Computed values

| compound | symmetry | functional | remark | HSE06 valence band offset (hole barrier) from InP [eV] | limiting band-offset barrier for carriers from InP at the most stable face (HSE06) [eV] |
|---|---|---|---|---|---|
| Ba₃ZnTiWO₉ (101̄0) surface | P6₃mc | band alignment (HSE06, as a correction to r2SCAN) | about 1.4 eV more on a face of like energy | -0.06 | -0.06 |